* orthorhombic Hf1 Si2 [Cmcm], off-center O_Si, Si site, Wyckoff 4c, nearest neighbor Si, dNN = 2.39 Å: r2SCAN + defect scattering theory (remark: not checked against measurements) Δρ0,avg/c in the dilute limit 46.9 μΩ cm per at.%, residual resistivity increase per at.% of defects along [100], dilute limit 32.9 μΩ cm per at.%, dilute-limit defect resistivity per at.% for current along b 76.3 μΩ cm per at.%, specific residual resistivity along the c axis (dilute limit) 31.6 μΩ cm per at.%
* bare (100) facet of NiO, in-plane supercell area: 1.38 nm2: r2SCAN+rVV10 valence band maximum of the slab's upper half relative to vacuum -4.80 eV, CBM of the slab's upper half vs. vacuum -2.91 eV
* gaseous trimethoxy(methyl)silane (SiMe(OMe)3), Si atom (bonded to 3 O and C), free gas-phase molecule: PBEsol ΔSCF on r2SCAN+rVV10 geometries Si 2p3/2 photoelectron peak position on a vacuum-referenced binding-energy scale calibrated with one experimental line 107.20 eV, XPS chemical shift of Si 2p3/2 vs. Si bonded to 4 H in SiH4(g) 0.10 eV
* bare amorphous InGaZnO4, surface In atom (bonded to 4 O, and to Cl of the adsorbate; 1.1 Å below the adsorbate-free surface's top heavy atom) beside intact adsorbed ZnCl2, coverage 0.86 per nm²: PBEsol ΔSCF on r2SCAN+rVV10 geometries (remark: its lab check passed, but had no case like this; one small patch, and a learned potential made the glass; its calibration, in a metal, may not carry over) In 3d5/2 XPS binding energy referred to the vacuum level of the surface before adsorption and calibrated to a single measured peak 450.37 eV
* tetragonal α-cristobalite SiO2(101) slab covered by 2.4 OSi(CH3)3 and 2.4 OH per nm², etch step (*O)Si(CH3)3 + HF(g) + NH3(g) → (*O)SiF(CH3)2 + CH4(g) + NH3(g) (HF replacing CH3, with NH3 as the proton's relay), in-plane supercell area: 1.63 nm2: ωB97M-V//r2SCAN+rVV10 (remark: not checked against measurements) initial-state coadsorption energy E_coads for both molecules (negative values indicate binding) -1.35 eV, reaction energy ΔE = E(separated products) − E(separated reactants) -1.77 eV, reaction energy ΔE = E(separated products) − E(separated reactants), best site found -1.92 eV, reaction energy to the adsorbed products, referenced to the separated reactants, excluding desorption -2.41 eV
* amorphous In-Ga-Zn-O (In:Ga:Zn = 4:1:1), In atom (bonded to 6 O at 2.07 to 2.33 Å), non-defective cell, melt-quench realization 3: HSE06 on r2SCAN geometries (remark: such values missed their lab check, which had only other elements; a learned potential made the glass) C_Q(¹¹⁵In) 210 MHz
* the reaction SiF* + H* → HF* + Si* on Si-terminated Mo5Si3(110): optB88-vdW//rev-vdW-DF2 (remark: not checked against measurements) ΔE_rxn (species adsorbed separately) 2.07 eV
* Al3O3N glass, one H2 molecule, energetically preferred site in one glass model, centered 2.21 Å from the nearest atom of the unperturbed network, closest approach H–O at 2.04 Å: PBE0-D3(BJ) on r2SCAN+rVV10 geometries (remark: not checked against measurements; a learned potential made the glass; for the intact gas, which may also react with the glass) E(host + dissolved gas) − E(host) − E(free gas) 0.48 eV
* gas-phase dissociative ionization e⁻ + SbMe2(NHMe) → SbMe2⁺ + NHMe + 2 e⁻: PBE0-D3(BJ)//ωB97X-D3(BJ) (remark: not checked against measurements) thermochemical threshold at 0 K 9.89 eV
* bond scission of adsorbed AlH2I that gives AlHI* and H* on copper (111): harmonic transition-state theory on r2SCAN+rVV10//rev-vdW-DF2 (remark: the same calculation in rev-vdW-DF2 missed its lab check on barriers; an adsorbate has partly split) log₁₀(k_−1/s⁻¹), reverse step, per site with θ = 1 for each reacting adsorbate, T = 300 °C 11.5
* aqueous [Cu(NO3)(H2O)5]⁺ ion, octahedral, doublet, ligand bound by 1 O; ligand, in any protonation state: nitrate: B3LYP-D4/C-PCM with no outer waters d(O–H) of the most positively charged hydrogen 0.972 Å, vibrational ZPE 362.8 kJ mol⁻¹, number of atoms coordinated to Cu 6
* vacant O site with nitrogen introduced, located close to where amorphous Al2O3 meets the (001) face of bixbyite In2O3, in bixbyite In2O3, 0.0 Å from interface 1: r2SCAN (remark: one site in one model; a metastable level in HSE06; includes a wider rearrangement of the stack; the same calculation in HSE06 missed its lab check) thermodynamic charge transition level ε(+2/+1) above the valence-band maximum of bixbyite In2O3 1.05 eV, thermodynamic charge transition level ε(+1/0) above the valence-band maximum of bixbyite In2O3 0.31 eV
* free-standing (100) slab of antipolar orthorhombic (Pbca) HfO2 with 6 cation layers, top and bottom surfaces each with 1 HCl added per 26 Å², Miller indices of the 10.0 × 5.2 × 5.0 Å cell: one-shot HSE06 on r2SCAN+rVV10 orbitals and geometries (remark: this method missed its lab check; sensitive to the arrangement of H; the k-mesh can miss a band edge) ionisation energy from the bulk band edge (mean of both faces) 9.41 eV
* amorphous In-Zn-O with In:Zn = 1:3, In atom (bonded to 5 O; 3.93 Å from the defect) at an O vacancy (charge +2; the missing O was bonded to 2 In and 2 Zn; nearest metals In at 2.2 Å, Zn at 2.5 Å, Zn at 2.5 Å, In at 2.7 Å and In at 3.2 Å): HSE06 on r2SCAN geometries (remark: such values missed their lab check, which had only other elements; a learned potential made the glass) C_Q(¹¹⁵In) -194 MHz
* gaseous IrCp2⁻, singlet, anion of: bis(cyclopentadienyl)iridium: ωB97X-D3(BJ) shortest center-to-ligand Ir-C distance 1.995 Å, longest centre–ligand distance r_max(Ir–C) 2.994 Å, angle subtended at Ir by the centres of the cyclopentadienyl rings 165 °
* theta-Al2O3, Al vacancy, charge 0, spin 3/2, on the Al site with 4 O at a mean 1.77 Å, about C2 symmetry, nucleus: Al with 6 O at 1.86 to 2.03 Å, 4.35 Å from the atom with the most spin, mean of 2 alike: PBEsol on HSE06 geometries (remark: the ground state is unsure; the isotropic part lacks core polarization) a_iso(²⁷Al) -3.36 MHz, ²⁷Al anisotropic hyperfine constant b (A∥ = a + 2b) 0.26 MHz
* dissociation of H from adsorbed SiH3OC(CH3)(CHC(CH3)(O)), leaving SiH2OC(CH3)(CHC(CH3)(O))* with H* also adsorbed, at Mo(321): harmonic transition-state theory on RPBE//rev-vdW-DF2 (remark: it probably has a faster way to split) log₁₀(k_−1/s⁻¹), reverse step, per site with θ = 1 for each reacting adsorbate, T = 300 °C -0.3, base-10 logarithm of the reactive sticking coefficient at 300 °C 0.0
* a-Si3N4 with an areal density of 4.3 per nm² for NH2 and 4.3 per nm² for NH, reaction N-H* + AlHMe2 → N-AlMe2* + H2 (AlHMe2 = hydridodimethylaluminium), 1.16 nm² periodic slab model: ωB97M-V//r2SCAN+rVV10 (remark: not checked against measurements; its edge-sharing tetrahedra may be unusually reactive; one patch of a glass that a learned potential made; the slab has a lower form) net reaction energy with reactants and products at infinite separation -2.03 eV
* gaseous Zr(CF3)(NMe2)3: PBE0-D3(BJ) d(Zr-C), centre to ligand 2.346 Å, d(Zr-N), centre to ligand 2.021 Å, IAO partial charge of the central Zr atom 1.29 e, QTAIM atomic charge q(Zr) at the central atom 2.32 e
* one excess Ni atom in methyl-terminated silicate glass (SiCOH) having 2 methyl groups per 3 Si atoms, ground-state site in each structural model, averaged over models: PBEsol on r2SCAN geometries (remark: not checked against measurements; the glass is a bond-switching model; an electronic state is unsure) charge-state transition level (0/−1) referenced to the VBM 5.32 eV
* diamond cubic Si [Fd-3m], Be on Si's site, charge -1, spin 1/2, about C3v symmetry, nucleus: Be with 4 Si at 2.20 to 2.37 Å, part of the defect, 2.37 Å from the atom with the most spin: DD-PBE0 on HSE06 geometries (remark: probably depends on the cell's size) isotropic ⁹Be HFCC a_iso -2.02 MHz, dipolar hyperfine coupling constant T of ⁹Be (A∥ = a_iso + 2T) -1.35 MHz, e²qQ/h (⁹Be) 0.70 MHz, integrated spin magnetization in the atom's Voronoi volume 0.096 electrons
* AlN (wurtzite), Ca content 12.5% and Hf content 12.5% of cation sites, stress-free, single Al36Ca6Hf6N48 special quasirandom structure, lowest-barrier path found without constraints for polarization reversal in 48 formula units: HSE06 on r2SCAN+rVV10 geometries theoretical band gap (at the transition state) 3.35 eV
* 4H-SiC [P63mc], interstitial C, 4H polytype, charge -1, spin 1/2, about Cs symmetry: r2SCAN on HSE06 geometries combined contribution of all carbon atoms to the net spin magnetisation 0.86 electrons, combined contribution of all silicon atoms to the net spin magnetisation 0.14 electrons
* cubic C [Fd-3m], interstitial W atom, uncharged: r2SCAN smallest eigenvalue of the on-site force-constant matrix of W 66.8 eV/Å², W self-force constant in the principal direction of intermediate stiffness 76.1 eV/Å², on-site spring constant k_max of tungsten in the direction of greatest stiffness 86.6 eV/Å²
* zincblende GaAs, O substitutional on As complexed with a Ga vacancy, charge -1, spin 1/2, about Cs symmetry, nucleus: Ga with 4 As at 2.44 to 2.47 Å, 2.44 Å from the atom with the most spin, mean of 2 alike: HSE06 integrated spin magnetization in the atom's Voronoi volume 0.007 electrons, site-projected net spin of s character (PAW sphere) -0.002 electrons, d-projected spin magnetization within the atom's PAW sphere 0.004 electrons
* tetragonal (P42/nmc) Hf0.5Zr0.5O2 with Sn on 6.25% of the cation sites and uncompensated vacancies on 1.56% of the O sites, stress-free, one quasi-random Hf15Zr15Sn2O63 cell: r2SCAN+rVV10 effective coordination number of Sn 4.8, mean Sn bond length 2.115 Å, effective coordination number of Hf 6.4, mean Hf bond length 2.128 Å, effective coordination number of Zr 6.5, mean Zr bond length 2.145 Å
* amorphous In-Zn-O with In:Zn = 1:2, 48 Zn atoms, non-defective cell, melt-quench realization 1: LAK on r2SCAN geometries (remark: such values missed their lab check; a learned potential made the glass) overall mean magnitude of the ⁶⁷Zn NMR quadrupolar coupling C_Q 20.4 MHz, site-averaged magnitude of the ⁶⁷Zn NMR quadrupolar coupling C_Q (39 sites with 4 O in the first coordination shell) 20.1 MHz, site-averaged magnitude of the ⁶⁷Zn NMR quadrupolar coupling C_Q (8 sites with 5 O in the first coordination shell) 17.1 MHz
* gaseous AlH(NEtMe)⁺, singlet, cation of: (ethylmethylamido)hydridoaluminium: ωB97X-D3(BJ) Al partial atomic charge (Hirshfeld) 0.79 e, Hirshfeld charge of the lone H atom attached to the central Al atom -0.07 e, net charge on the NEtMe moiety from Hirshfeld population analysis 0.27 e
* In-site-doped InAs (F-43m) with 5.6×10²⁰ Mg atoms per cm³ (3.12% of that sublattice), periodic impurities in the neutral charge state, lattice vectors from r2SCAN+rVV10 before doping: r2SCAN (remark: not checked against measurements) mean linear eigenstrain of the cell -0.089 %, ratio of linear lattice strain to dopant concentration, ε/N -1.61 Å^3, theoretical lattice-strain contribution to the doping-induced band gap change 0.015 eV
* H at an interstitial site in amorphous In-Ga-Zn oxide (In:Ga:Zn = 2:1:3 at. ratio), 162-atom supercell, sample 6: HSE06 (relaxed in HSE06) (remark: a learned potential made the glass; the activation energy is too high, to judge by measurements) macroscopic migration barrier, highest saddle on the easiest long-range path minus deepest-site energy, q = +1 1.49 eV
* an O vacancy near the interface of amorphous SiO2 on amorphous InGaZnO4 (model 2), 2.3 Å into the amorphous InGaZnO4 from interface 1, total charge +2, reaction: H in the O vacancy + H on a nearby anion → the vacancy + H2: r2SCAN (remark: one path at one site in one model; an end point may not be fully relaxed; may include a change elsewhere in the stack; the path dips below its end; the reactants have a lower arrangement; only H's modes are counted, with one too many at the saddle; not checked against measurements) zero-point energy of the transition state minus that of the reactant state, with hydrogen -0.098 eV, change in forward barrier height due to zero-point energy, deuterated -0.070 eV, ΔE_ZPE,rev (H) -0.023 eV, ZPE correction to the reverse activation energy (D) -0.016 eV, zero-point energy of the products minus that of the reactants, with hydrogen -0.076 eV, zero-point energy correction to the reaction energy, with deuterium -0.053 eV
* adsorbate cyclo[CCCHCHCH] on a RhAl(110) slab with Al and Rh both in the terminating layer: optB88-vdW//rev-vdW-DF2 (remark: the same calculation in rev-vdW-DF2 missed its lab check) reaction energy of formation from gaseous CH4 and gaseous H2 6.17 eV